Calculated properties

B-Ta$_2$O$_5$, ε$_{biax}$ = -1% in the (001) plane | PBEsol | E$_{strained}$ − E$_{unstrained}$ 2.069 meV atom⁻¹ | mean biaxial stress (tension positive) -2.785 GPa
SrSnO$_3$ in #63, +0.8% uniaxial strain parallel to [100] | PBEsol+D3 | E$_{strained}$ − E$_{unstrained}$ 0.748 meV atom⁻¹ | axial stress under uniaxial loading (tensile positive) 2.260 GPa
PtSnSeS$_2$ in #12, ε$_{biax}$ = -2.25% in the (010) plane | optB88-vdW | E$_{strained}$ − E$_{unstrained}$ 4.120 meV atom⁻¹ | mean biaxial stress (tension positive) -1.214 GPa
SiO$_2$ in #14, ε$_{biax}$ = -1.5% in the (100) plane | PBEsol | E$_{strained}$ − E$_{unstrained}$ 0.305 meV atom⁻¹
CuMoO$_4$-III, biaxially strained by -4.5% in the (010) plane, cell otherwise fixed | PET-OMat-S (machine-learned potential) (remark: not the ground state) | E$_{strained}$ − E$_{unstrained}$ 38.08 meV atom⁻¹ | mean biaxial stress (tension positive) -12.95 GPa
delafossite CuInO2 in R-3m, +3.6% shear strain between [0001] and [1-100] | r2SCAN | E$_{strained}$ − E$_{unstrained}$ 1.037 meV atom⁻¹ | shear stress 0.675 GPa
CaNb$_2$O$_6$ in #12, ε$_{biax}$ = +1% in the (001) plane | PBEsol | E$_{strained}$ − E$_{unstrained}$ 1.821 meV atom⁻¹ | mean biaxial stress (tension positive) 2.135 GPa
zinc-blende InP in F-43m, +2.4% uniaxial strain along [110], other dimensions held | r2SCAN+D3(BJ)-ATM | E$_{strained}$ − E$_{unstrained}$ 5.501 meV atom⁻¹ | axial stress under uniaxial loading (tensile positive) 2.829 GPa